With PBE0-D3(BJ), we obtain for gaseous [Ba(NEtMe)2]2 a min. d(Ba-N) (central atom–ligand) of 2.453 Å, a r_max(Ba–N), central atom to ligand of 3.014 Å, an intrinsic atomic orbital (IAO) charge of the central Ba atom of 1.84 e, a q(Ba) of the central atom from Bader analysis of 1.50 e and a r(M···M) between the two central atoms of 3.625 Å.